Computed values

formula & symmetry & system & functional & remark & result \\
\hline
Cs$_3$Li$_3$P$_2$ & R$\bar{3}$m, no. 166 & - & DFT-PBEsol & without LO-TO splitting & highest optical phonon frequency at Γ 523 cm⁻¹ \\
MgHf$_2$Ti & P4/mmm, no. 123 & - & PET-MAD-S 1.6 (machine-learned potential) & - & formation enthalpy 0.09 eV atom⁻¹ \\
CdAl$_4$As$_4$Se & R3m, no. 160 & - & DFT-r2SCAN & - & low-frequency dielectric constant 10.3 \\
RbK2ReO4 & I-4, no. 82 & - & r2SCAN+rVV10 & - & formation enthalpy -1.85 eV atom⁻¹ \\
NaBeAs & P$\bar{6}$m2, no. 187 & in the unit cell of NaBeP & DFT-PBEsol & - & lowest zone-centre optic mode frequency (negative when imaginary) 142.1 cm⁻¹ \\
Sr2YAgSe4 & P2/m & at 4 GPa & evGW0@r2SCAN & - & calculated lowest direct bandgap 2.430 eV \\
BaWSe4 & I41/amd & +1% biaxial strain in the (001) plane & DFT-r2SCAN & - & perpendicular strain ε$_⊥$ along the (001) normal -0.392 % \\
CsMgBeF$_5$ & P1, no. 1 & - & PET-MAD-S 1.6 (machine-learned potential) & - & lowest zone-centre optic mode frequency (negative when imaginary) 38.01 cm⁻¹ \\